First-principles data

Crystal  Space group  System  Method  Volume [Å³/atom]
triclinic hafnium tantalum aluminum carbide HfTa2AlC4  P1, no. 1  ordered P1 structure with 50% unlike-atom pairs  r2SCAN meta-GGA  11.1
orthorhombic Al3As4Ga4P3  Imm2, no. 44  -  DFT (PBEsol)  21.7
monoclinic magnesium mercury selenide MgHg2Se3  Cc, no. 9  -  TM  28.0
rhombohedral Cu3NbSe3Te  R3m, no. 160  -  HSE06 hybrid DFT  24.4